Computed values

r²SCAN predicts that monoclinic Sr2AlH7 (C2/c) has a hull distance of 0.0 meV/atom, a cohesive energy E_c of 2.86 eV atom⁻¹ and a mass density of 2.91 g cm⁻³.